Simulation summary

N6 Sc5 Y1 (C2/m)
functional: PET-OMat-S (machine-learned potential)
bulk modulus B_0: 184 GPa

Ag1 Ca1 (R-3m)
functional: DFT (LDA)
bulk modulus B_0: 52 GPa

Al1 Ga1 In2 N4 (P-42m)
functional: DFT-PBEsol
bulk modulus B_0: 162 GPa

Br1 Cl4 I1 Li6 (Cmmm)
functional: DFT (LDA)
bulk modulus B_0: 34 GPa

K3NbSe4 (R3c)
functional: PET-OMat-S (machine-learned potential)
bulk modulus B_0: 14 GPa

Al1 In2 O6 Sc1 (R3)
functional: SevenNet-l3i5 (machine-learned potential)
bulk modulus B_0: 170 GPa

NaLi3H8O4Cl4 (C2/m)
functional: DFT-PBE
bulk modulus B_0: 24 GPa

Lu1 Ni4 Sb4 Y3 (P-43m)
functional: DFT-PBEsol
bulk modulus B_0: 103 GPa

ZrTiN (Cmmm)
functional: DFT-PBE
bulk modulus B_0: 186 GPa

Mg1 O2 Zn1 (P-4m2)
functional: PBEsol+D3(BJ)
bulk modulus B_0: 136 GPa

MgZn3 (P63/mmc)
functional: DFT-r2SCAN
bulk modulus B_0: 71 GPa

CsRbSBr3I3 (R3m)
functional: PET-MAD-S 1.6 (machine-learned potential)
bulk modulus B_0: 11 GPa

ZrNb3C2N2 (P3m1)
functional: PET-OMat-S (machine-learned potential)
bulk modulus B_0: 268 GPa

Nb1 O3 S5 Ta1 W2 (Cm)
functional: PET-MAD-S 1.6 (machine-learned potential)
bulk modulus B_0: 166 GPa

Co4 Hf1 Si4 Zr1 (C2/m)
functional: MACE-MPA-0 (machine-learned potential)
bulk modulus B_0: 189 GPa

Cd4 Se1 Te3 (P-43m)
functional: DFT-PBEsol
bulk modulus B_0: 44 GPa

InGaAlP3 (Cm)
functional: DFT-PBE
bulk modulus B_0: 72 GPa

Br6 Cd2 Cs1 Rb1 (Fm-3m)
functional: DFT-PBEsol
bulk modulus B_0: 30 GPa

Cd3 S4 Zn1 (P-43m)
functional: DFT-PBEsol
bulk modulus B_0: 65 GPa

Na2 Nb1 O6 Ta1 (P4/m)
functional: DFT-PBEsol
bulk modulus B_0: 140 GPa

KO4Br (I41/a)
functional: SevenNet-l3i5 (machine-learned potential)
bulk modulus B_0: 16 GPa

Mo1 S3 Se4 Te1 W3 (Pm)
functional: PET-OMat-S+D3(BJ) (machine-learned potential)
bulk modulus B_0: 57 GPa

Bi1 Hf1 Pt1 (I4mm)
functional: DFT-PBE
bulk modulus B_0: 84 GPa

ZrTaWMoAl12 (Pmm2)
functional: MACE-MPA-0 (machine-learned potential)
bulk modulus B_0: 150 GPa

Ge2 Pb1 Se4 Sn1 (Pm)
functional: DFT (LDA)
bulk modulus B_0: 41 GPa

Al2 As2 Ga1 In1 Sb2 (Pm)
functional: DFT (LDA)
bulk modulus B_0: 60 GPa

PdNiBi2 (P-3m1)
functional: MACE-MPA-0 (machine-learned potential)
bulk modulus B_0: 80 GPa

SrCaTi2O6 (Fm-3m)
functional: DFT-PBEsol
bulk modulus B_0: 188 GPa

Mg4SnSiO8 (F-43m)
functional: MACE-MPA-0 (machine-learned potential)
bulk modulus B_0: 158 GPa

Al4 As5 Ga2 P1 (P3m1)
functional: DFT-PBEsol
bulk modulus B_0: 74 GPa

Nb3 Ta1 (Fm-3m)
functional: DFT-r2SCAN
bulk modulus B_0: 185 GPa

B1 NbC
functional: MACE-MPA-0 (machine-learned potential)
bulk modulus B_0: 335 GPa
experiment: bulk modulus 320 GPa (298 K, isothermal)